## Ag₄TeO₄S [P2₁3], Mn on the Ag site (Mn_Ag) (6-fold site), 1 in 16
r2SCAN results
unit cell dimension a: 8.770 Å
mean shortest interatomic distance from the doping site: 2.064 Å
lattice volume change on a per-atom basis: 1.041 %